First-principles data

Hg4SeTe3 (space group P-43m, No. 215) by LDA (remark: doubtful: it includes the strain energy of another functional's geometry) => E_form -0.08 eV atom⁻¹
ZrGeO4 (space group P4/nbm) by PBEsol => E_form -2.66 eV atom⁻¹